First-principles data

RPBE//rev-vdW-DF2 gives the reaction Ru(CH2CHCHCH2)(PhEt)* + O* → Ru(PhEt)* + CH2CHCHCH2O* on Ru(0001) (PhEt: ethylbenzene) (remark: a bond is so stretched that an adsorbate may be little more than its pieces; the barrier may be far too high, as the path may not begin at the reactant's lowest pose; only an estimate, as no saddle converged) an activation energy Ea (reference: reactants adsorbed separately) of 2.47 eV.

RPBE//rev-vdW-DF2 predicts that the elementary step acac* + HCOOH* -> Hacac* + HCOO* on the Pt(111) surface (Hacac: acetylacetone (enol), acac: acetylacetonate) has an activation energy Ea (reference: reactants adsorbed separately) of 0.14 eV.

rev-vdW-DF2 gives the reaction MoCp2Cl2* + H* → MoCpCl2* + CpH* on Mo(110) (remark: this method missed its lab check; the barrier may be far too high, as the path may not begin at the reactant's lowest pose; only an estimate, as no saddle converged; further bonds break past the saddle) an activation energy Ea (reference: reactants adsorbed separately) of 1.01 eV.

rev-vdW-DF2 predicts that the reaction Rh(EtCp)(cod)* + O* → Rh(cyclo[CH2CH2CHCHCH2CHCHCH])(EtCp)* + OH* on Rh(111) precovered with 7.6 O per nm² (1.57 nm² cell, cod: 1,5-cyclooctadiene) (remark: this method missed its lab check on clean surfaces' barriers; includes a transfer of charge that depends on the cell, and is probably overstated; the layer has a lower arrangement that the search missed; the layer rearranges into a higher form than its reference, and a lower one may exist; the search may have missed a lower arrangement of the layer) has an activation energy Ea (reference: reactants adsorbed separately) of 0.82 eV.

RPBE//rev-vdW-DF2 predicts that the reaction Ti(CH3)2* + H* → Ti(CH3)* + CH4* on Si/Ti-terminated Ti5Si3(0001) (remark: the program warned about an electronic state; only an estimate, as no saddle converged) has an activation energy Ea (reference: reactants adsorbed separately) of 1.89 eV.